Computed values

VO (No. 59), start: r²SCAN by DFT (r²SCAN) -> Eg (r2SCAN starting point of G0W0) 1.54 eV
BeCN2 (R-3m) by derived from DFT (r²SCAN) -> Eg (r2SCAN starting point of G0W0) 4.07 eV
Rb12GaGe4NbS18 (No. 8), start: r²SCAN by derived from DFT (r²SCAN) -> Eg (r2SCAN starting point of G0W0) 0.80 eV
rhombohedral FeCuO2, start: r²SCAN by DFT (r²SCAN) -> Eg (r2SCAN starting point of G0W0) 0.49 eV
TiK4SiF12 (No. 164) by derived from DFT (r²SCAN) -> Eg (r2SCAN starting point of G0W0) 5.32 eV
PdMn3F8 (No. 148), start: r²SCAN by DFT (r²SCAN) -> Eg (r2SCAN starting point of G0W0) 0.78 eV
PtS (No. 84) by derived from DFT (r²SCAN) -> Eg (r2SCAN starting point of G0W0) 0.48 eV
TiGeF6 (R3) by derived from DFT (r²SCAN) -> Eg (r2SCAN starting point of G0W0) 3.89 eV
SrRbSi2NH6F22 (No. 1) by derived from DFT (r²SCAN) -> Eg (r2SCAN starting point of G0W0) 4.62 eV
V3CaLi3O3H9F23 (No. 143), start: r²SCAN by derived from DFT (r²SCAN) -> Eg (r2SCAN starting point of G0W0) 3.97 eV
Ti2LiNaH2F12 (No. 1), start: r²SCAN by derived from DFT (r²SCAN) -> Eg (r2SCAN starting point of G0W0) 4.99 eV
K5Ag8TbF32 (P422), start: r²SCAN by derived from DFT (r²SCAN) (remark: 4f levels left out) -> Eg (r2SCAN starting point of G0W0) 2.17 eV